{"compound": "CH3NC(CH3)NCH2 adsorbed on Ni/Si-terminated NiSi(010) (axes b < a < c)", "method": "rev-vdW-DF2", "shortest bond from adsorbate C to surface Si [Å]": 1.98, "shortest bond from adsorbate N to surface Si [Å]": 1.84, "longest C-N bond length within the adsorbate [Å]": 1.48, "C-C bond length within the adsorbate [Å]": 1.50}